Relaxed structures from a DFT study of a free-standing (101) film of 6 cation layers cut from rutile (P42/mnm) GeO2; 2×1 cell, with 2 × (O replaced by NH) on each face per 46 Å² cell

They can include metastable forms, forms that only their symmetry keeps from distorting, and reference structures, such as a clean host or a free molecule. Many lattices were held, and may come from another functional. Learned potentials proposed many of the starting structures, and made any amorphous part.

A film (24 Ge, 4 H, 4 N and 44 O atoms), relaxed in r2SCAN+rVV10:
76
Lattice="8.8083 0 0 0 5.2593 0 0 0 29.6" pbc="T T F"
H 7.08 4.26 7.02
O 0.864 0.485 7.06
O 1.65 3.149 7.13
N 7.584 3.779 7.758
O 3.573 1.245 7.882
Ge 0.534 4.254 7.919
Ge 1.836 1.629 7.957
H 4.463 3.938 8.769
Ge 6.776 3.787 9.36
N 5.066 4.46 9.41
Ge 4.315 1.06 9.451
O 5.902 1.848 9.516
O 1.219 1.624 9.58
O 0.988 4.257 9.593
O 3.519 2.563 10.428
O 7.479 5.227 10.417
O 3.152 0.129 10.522
O 7.828 2.796 10.472
Ge 2.086 1.537 11.152
Ge 6.691 1.452 11.196
Ge 4.323 4.03 11.215
Ge 0.106 4.183 11.153
O 5.286 0.394 11.883
O 1.329 3.043 11.948
O 5.731 3.02 11.915
O 0.85 0.421 11.952
O 3.037 1.602 12.857
O 7.486 1.608 12.857
O 3.532 4.222 12.867
O 7.961 4.238 12.857
Ge 8.793 0.45 13.628
Ge 4.405 0.496 13.558
Ge 2.191 3.07 13.618
Ge 6.616 3.133 13.579
O 5.268 1.99 14.305
O 1.339 4.593 14.333
O 5.751 4.621 14.323
O 0.843 1.96 14.352
O 3.555 0.556 15.245
O 7.939 0.53 15.294
O 3.052 3.183 15.267
O 7.463 3.166 15.273
Ge 0 2.027 16.032
Ge 4.407 2.069 15.969
Ge 6.592 4.646 16.029
Ge 2.205 4.708 15.98
O 1.357 0.914 16.747
O 5.733 0.924 16.726
O 0.879 3.547 16.748
O 5.24 3.544 16.733
O 3.538 2.102 17.648
O 3.058 4.732 17.65
O 7.926 2.134 17.684
O 7.481 4.755 17.713
Ge 2.308 0.973 18.448
Ge 6.523 1.114 18.381
Ge 4.289 3.606 18.446
Ge 0.083 3.707 18.404
O 1.219 2.358 19.127
O 5.352 5.019 19.074
O 5.721 2.585 19.168
O 0.872 5.188 19.184
O 3.188 0.894 20.008
O 3.421 3.525 20.017
O 8.103 3.303 20.084
Ge 6.515 4.09 20.146
N 7.266 0.691 20.188
Ge 0.166 1.369 20.239
H 6.66 1.212 20.825
Ge 4.036 3.524 21.641
Ge 2.733 0.9 21.682
O 5.774 3.905 21.715
N 0.975 1.376 21.841
O 3.85 2.005 22.47
O 3.065 4.668 22.538
H 0.471 0.897 22.58

A film (24 Ge, 4 H, 4 N and 44 O atoms), relaxed in r2SCAN+rVV10:
76
Lattice="8.8083 0 0 0 5.2593 0 0 0 29.5" pbc="T T F"
H 3.935 1.62 6.995
O 1.343 3.125 7.043
O 0.553 0.529 7.111
N 3.429 1.151 7.739
Ge 1.673 1.632 7.898
O 7.441 3.885 7.865
Ge 0.37 4.269 7.94
H 6.554 1.318 8.754
Ge 4.239 1.16 9.339
N 5.947 1.839 9.391
Ge 6.697 3.698 9.432
O 5.11 4.486 9.495
O 1.217 1.638 9.572
O 0.984 4.267 9.564
O 3.533 2.601 10.395
O 7.491 5.204 10.411
O 3.185 0.171 10.452
O 7.861 2.77 10.505
Ge 2.097 1.556 11.132
Ge 0.114 4.184 11.134
Ge 6.689 1.416 11.199
Ge 4.321 4.083 11.175
O 0.865 0.428 11.932
O 5.285 0.396 11.895
O 5.731 3.035 11.864
O 1.346 3.057 11.93
O 3.045 1.613 12.833
O 3.524 4.242 12.832
O 7.971 4.244 12.845
O 7.477 1.605 12.856
Ge 4.405 0.502 13.55
Ge 8.802 0.457 13.612
Ge 2.199 3.08 13.598
Ge 6.616 3.145 13.551
O 0.849 1.97 14.334
O 5.265 2.004 14.281
O 1.347 4.603 14.315
O 5.75 4.626 14.308
O 3.556 0.568 15.23
O 3.059 3.195 15.246
O 7.948 0.533 15.281
O 7.462 3.171 15.252
Ge 4.412 2.081 15.949
Ge -0.001 2.036 16.014
Ge 2.205 4.718 15.964
Ge 6.598 4.652 16.009
O 1.358 0.924 16.732
O 5.738 0.932 16.703
O 0.877 3.562 16.724
O 5.242 3.555 16.714
O 3.546 2.106 17.629
O 3.052 4.737 17.635
O 7.926 2.145 17.665
O 7.483 4.761 17.7
Ge 2.31 0.986 18.432
Ge 6.521 1.123 18.361
Ge 4.29 3.614 18.426
Ge 0.089 3.722 18.384
O 1.222 2.377 19.085
O 5.728 2.599 19.144
O 5.347 5.026 19.054
O 0.87 5.206 19.189
O 3.181 0.876 19.995
O 3.422 3.51 19.993
O 8.111 3.305 20.076
Ge 6.518 4.098 20.124
N 7.261 0.697 20.154
Ge 0.156 1.395 20.214
H 6.658 1.206 20.805
Ge 4.036 3.528 21.615
Ge 2.714 0.908 21.668
O 5.776 3.893 21.69
N 0.934 1.288 21.83
H 0.7 2.034 22.477
O 3.808 2.025 22.469
O 3.064 4.671 22.505

A film (24 Ge, 4 H, 4 N and 44 O atoms), relaxed in r2SCAN+rVV10:
76
Lattice="8.8083 0 0 0 5.2593 0 0 0 29.6" pbc="T T F"
H 2.672 4.247 7.013
O 5.268 0.47 7.055
O 6.045 3.133 7.12
N 3.175 3.767 7.753
O 7.974 1.238 7.879
Ge 4.933 4.24 7.912
Ge 6.236 1.617 7.953
H 0.052 3.939 8.77
Ge 8.717 1.059 9.448
Ge 2.367 3.779 9.354
N 0.659 4.459 9.407
O 1.496 1.847 9.51
O 5.622 1.622 9.576
O 5.391 4.253 9.585
O 7.924 2.565 10.425
O 3.073 5.221 10.41
O 7.553 0.131 10.521
O 3.421 2.791 10.467
Ge 6.491 1.546 11.148
Ge 4.51 4.178 11.146
Ge 2.286 1.444 11.19
Ge 8.725 4.037 11.215
O 0.875 0.399 11.879
O 5.259 0.42 11.943
O 1.321 3.019 11.91
O 5.741 3.05 11.946
O 3.081 1.606 12.847
O 3.561 4.237 12.848
O 7.442 1.608 12.86
O 7.937 4.228 12.871
Ge 4.406 0.447 13.612
Ge 8.797 0.511 13.566
Ge 2.201 3.128 13.564
Ge 6.611 3.082 13.626
O 0.855 1.994 14.322
O 5.256 1.972 14.328
O 1.338 4.631 14.297
O 5.758 4.598 14.346
O 3.046 3.197 15.245
O 7.952 0.54 15.268
O 3.545 0.564 15.261
O 7.466 3.162 15.295
Ge 0.009 2.023 16.023
Ge 4.395 2.087 15.978
Ge 2.19 4.713 15.966
Ge 6.606 4.666 16.027
O 1.36 0.926 16.733
O 5.729 0.936 16.733
O 0.871 3.56 16.725
O 5.24 3.558 16.74
O 3.542 2.112 17.65
O 3.057 4.743 17.646
O 7.932 2.138 17.708
O 7.485 4.774 17.683
Ge 6.522 1.105 18.389
Ge 4.29 3.619 18.438
Ge 0.086 3.749 18.382
Ge 2.308 0.985 18.454
O 1.247 2.39 19.094
O 5.374 5.024 19.093
O 5.737 2.587 19.178
O 0.879 5.223 19.168
O 3.193 0.905 20.013
O 3.433 3.536 20.014
O 7.298 0.682 20.086
Ge 0.093 1.465 20.188
N 8.137 3.331 20.175
Ge 6.454 4.05 20.188
H 8.745 3.842 20.818
Ge 2.68 0.918 21.668
Ge 3.984 3.546 21.661
N 0.913 1.354 21.78
O 5.705 3.992 21.757
O 3.751 2.039 22.498
O 2.971 4.68 22.527
H 0.387 1.045 22.587

A film (24 Ge, 4 H, 4 N and 44 O atoms), relaxed in r2SCAN+rVV10:
76
Lattice="8.8083 0 0 0 5.2593 0 0 0 30" pbc="T T F"
H 7.17 4.318 7.017
O 1.662 0.029 7.322
O 0.802 2.701 7.26
N 7.607 4.762 7.817
O 3.562 1.991 7.851
Ge 1.843 1.571 8.108
Ge 0.516 4.206 8.109
Ge 4.49 2.446 9.233
Ge 6.558 4.966 9.244
O 5.884 1.406 9.533
N 5.077 4.092 9.565
O 1.312 1.601 9.747
O 0.988 4.231 9.789
H 2.331 4.756 10.225
O 7.804 2.795 10.594
O 3.066 0.029 10.688
O 7.535 0.1 10.672
O 3.529 2.607 10.729
Ge 2.121 1.498 11.369
Ge 6.726 1.623 11.408
Ge 8.807 4.067 11.355
Ge 4.424 4.191 11.402
O 0.835 0.376 12.114
O 5.289 0.461 12.07
O 1.343 3.023 12.127
O 5.72 3.044 12.146
O 3.042 1.594 13.059
O 7.479 1.621 13.088
O 3.573 4.245 13.066
O 7.948 4.232 13.062
Ge 0.008 0.453 13.794
Ge 4.414 0.507 13.783
Ge 2.218 3.098 13.801
Ge 6.608 3.134 13.81
O 0.858 1.972 14.524
O 5.266 2 14.532
O 1.362 4.608 14.525
O 5.759 4.636 14.532
O 7.961 0.529 15.476
O 3.564 0.568 15.47
O 3.068 3.192 15.469
O 7.46 3.176 15.478
Ge 0.005 2.036 16.186
Ge 4.416 2.073 16.207
Ge 2.217 4.711 16.201
Ge 6.609 4.67 16.226
O 1.342 0.932 16.936
O 5.773 0.931 16.939
O 0.876 3.545 16.912
O 5.241 3.58 16.945
O 3.543 2.15 17.876
O 7.923 2.125 17.853
O 7.488 4.71 17.935
O 3.039 4.794 17.884
Ge 6.627 0.982 18.604
Ge 2.198 1.101 18.642
Ge 0.119 3.546 18.59
Ge 4.322 3.674 18.636
O 5.731 2.566 19.274
O 0.928 5.068 19.327
O 5.267 5.144 19.316
O 1.195 2.373 19.405
H 4.53 0.418 19.777
O 3.187 0.939 20.21
O 3.513 3.569 20.256
N 7.279 1.08 20.439
O 8.088 3.765 20.471
Ge 8.76 0.205 20.756
Ge 6.693 2.727 20.771
Ge 2.717 0.97 21.89
Ge 4.045 3.604 21.895
N 1.001 0.411 22.183
O 5.764 3.183 22.152
O 3.001 2.475 22.741
O 3.866 5.149 22.677
H 0.563 0.855 22.983

A film (24 Ge, 4 H, 4 N and 44 O atoms), relaxed in r2SCAN+rVV10:
76
Lattice="8.8083 0 0 0 5.2593 0 0 0 29.9" pbc="T T F"
H 3.921 1.481 6.985
O 1.464 0.044 7.209
O 0.599 2.669 7.242
N 3.477 2.019 7.72
O 7.531 4.718 7.822
Ge 1.728 1.568 8.032
Ge 0.405 4.193 8.056
Ge 4.48 2.438 9.128
Ge 6.552 4.962 9.227
O 5.894 1.41 9.447
N 5.074 4.081 9.504
O 1.266 1.597 9.692
O 0.958 4.233 9.714
H 2.317 4.758 10.141
O 7.769 2.835 10.524
O 3.049 0.026 10.609
O 7.534 0.127 10.638
O 3.51 2.606 10.625
Ge 2.112 1.501 11.289
Ge 6.71 1.644 11.344
Ge 8.803 4.079 11.297
Ge 4.406 4.186 11.324
O 5.273 0.464 11.994
O 0.836 0.377 12.056
O 1.332 3.024 12.056
O 5.697 3.046 12.086
O 3.038 1.604 12.979
O 7.472 1.634 13.019
O 7.939 4.238 13
O 3.557 4.251 12.991
Ge -0.001 0.459 13.727
Ge 4.404 0.512 13.707
Ge 2.209 3.102 13.729
Ge 6.597 3.141 13.746
O 0.85 1.976 14.456
O 5.258 2.002 14.464
O 1.35 4.609 14.458
O 5.747 4.64 14.463
O 7.949 0.535 15.408
O 3.552 0.573 15.396
O 3.06 3.196 15.398
O 7.45 3.181 15.412
Ge 8.804 2.04 16.119
Ge 4.405 2.075 16.136
Ge 2.208 4.714 16.131
Ge 6.598 4.674 16.158
O 0.867 3.548 16.844
O 1.331 0.934 16.868
O 5.76 0.933 16.871
O 5.23 3.583 16.876
O 7.911 2.128 17.785
O 3.531 2.153 17.806
O 3.029 4.798 17.814
O 7.476 4.713 17.867
Ge 6.616 0.985 18.536
Ge 0.107 3.549 18.522
Ge 2.186 1.104 18.573
Ge 4.311 3.677 18.566
O 5.719 2.568 19.206
O 5.255 5.146 19.248
O 1.183 2.375 19.337
O 0.915 5.07 19.259
H 4.518 0.419 19.709
O 3.174 0.94 20.141
O 3.501 3.571 20.186
N 7.267 1.082 20.371
O 8.074 3.766 20.404
Ge 8.747 0.206 20.688
Ge 6.679 2.728 20.703
Ge 2.703 0.973 21.821
Ge 4.031 3.606 21.826
N 0.988 0.412 22.115
O 5.749 3.183 22.085
O 3.852 5.151 22.607
O 2.987 2.477 22.672
H 0.55 0.855 22.915

A film (24 Ge, 4 H, 4 N and 44 O atoms), relaxed in r2SCAN+rVV10:
76
Lattice="8.8083 0 0 0 5.2593 0 0 0 29.9" pbc="T T F"
H 3.917 1.497 6.997
O 1.46 0.061 7.222
O 0.599 2.684 7.256
N 3.475 2.032 7.736
O 7.528 4.731 7.835
Ge 1.726 1.584 8.049
Ge 0.402 4.208 8.068
Ge 4.479 2.448 9.143
Ge 6.55 4.973 9.241
O 5.892 1.42 9.464
N 5.075 4.09 9.521
O 1.265 1.606 9.708
O 0.957 4.242 9.726
H 2.318 4.766 10.157
O 7.769 2.841 10.541
O 3.049 0.033 10.625
O 3.51 2.614 10.641
O 7.533 0.134 10.653
Ge 2.112 1.508 11.305
Ge 8.803 4.086 11.311
Ge 4.406 4.193 11.342
Ge 6.71 1.651 11.362
O 5.274 0.471 12.013
O 0.836 0.383 12.071
O 1.332 3.031 12.071
O 5.696 3.053 12.105
O 3.04 1.611 12.995
O 7.472 1.641 13.037
O 7.938 4.245 13.015
O 3.557 4.259 13.008
Ge 4.406 0.52 13.726
Ge 8.807 0.464 13.743
Ge 2.21 3.108 13.744
Ge 6.598 3.149 13.765
O 0.852 1.98 14.47
O 5.261 2.008 14.484
O 1.35 4.613 14.475
O 5.746 4.646 14.486
O 7.949 0.54 15.425
O 3.552 0.58 15.411
O 3.063 3.201 15.414
O 7.454 3.189 15.429
Ge 8.805 2.043 16.131
Ge 2.211 4.717 16.145
Ge 4.407 2.081 16.156
Ge 6.6 4.678 16.183
O 1.335 0.937 16.878
O 5.757 0.937 16.895
O 0.873 3.544 16.864
O 5.238 3.581 16.904
O 7.902 2.135 17.794
O 3.532 2.16 17.827
O 3.043 4.805 17.821
O 7.473 4.719 17.891
Ge 0.106 3.536 18.537
Ge 6.61 0.999 18.56
Ge 2.197 1.1 18.582
Ge 4.315 3.683 18.594
O 0.93 5.051 19.243
O 5.714 2.577 19.257
O 5.253 5.157 19.275
O 1.162 2.342 19.359
H 4.519 0.424 19.743
O 3.159 0.944 20.168
O 3.469 3.58 20.191
N 7.279 1.102 20.379
O 8.097 3.772 20.433
Ge 8.756 0.22 20.653
Ge 6.684 2.746 20.755
Ge 2.607 0.98 21.827
Ge 3.93 3.604 21.852
O 0.925 0.455 22.06
N 5.68 3.156 22.163
O 2.804 2.502 22.643
O 3.664 5.128 22.676
H 6.122 3.69 22.903
